| Compound | Case | Functional | Remark | Result |
|---|---|---|---|---|
| interstitial Cl at the C49-TiSi2(131)/Si(111) interface | 1.3×10¹⁴ per cm² | HSE06 | another sort of site lies lower; a lone dopant may differ; an idealized interface; the same calculation in r2SCAN failed its lab check | energy of the interstitial configuration in the interior of silicon, measured from the primary interface site 2.36 eV; energy difference, interfacial interstitial minus principal interface site 0.00 eV; dopant energy at an Si lattice site in layer 1 of C49-TiSi2, with the main interface site as zero -0.06 eV; interstitial impurity energy in bulk C49-TiSi2 relative to the main interface site 5.67 eV |
| crystalline Cu3Mo on top of Al2O3, with 2 interfacial O atoms per nm² | - | r²SCAN | a learned potential made the glass; this method failed its lab check | EWF 4.653 eV |
| Ti3La on amorphous HfO2 | - | r²SCAN | a learned potential made the glass | metal work function after separation from the dielectric 2.832 eV; unrelaxed W_ad 3.088 J/m² |
| SrSn2As2(0001) [R-3m] on Zr3GeO8(001) [I-42m] | - | r²SCAN+rVV10 | - | shortest interfacial contact distance 3.05 angstrom; interface dipole (ID) -0.48 eV |